r²SCAN+rVV10 gives the reaction Ru(tmm)(CO)3 → Ru(tmm)(CO)2* + CO (Ru(tmm)(CO)3 = tricarbonyl(trimethylenemethane)ruthenium) at a full inhibitor layer of butyl(dimethylamino)dimethylsilane (bound by SiMe2(nBu)(NMe2) + H* → SiC6H15* + C2H7N; 2.1 per nm²), less one molecule per cell, on a-SiO2 slab with 4.1 surface OH per nm² (1.45 nm² surface unit cell) (remark: one patch of a glass that a learned potential made; the slab has a lower form) a net Bader charge of the reacting O atom at the TS of -1.47 e, a net Bader charge of the reacting Ru atom at the TS of 0.85 e and a net Bader charge of the reacting C atom at the TS of 1.09 e.